First-principles data

When Si self-diffusion along the Σ11 (113)[1-10] symmetric tilt grain boundary in diamond-cubic Si (defect charge state 0) is calculated with DFT (PBEsol) (remark: not checked against measurements), the E_f(Si_i) is 1.94 eV.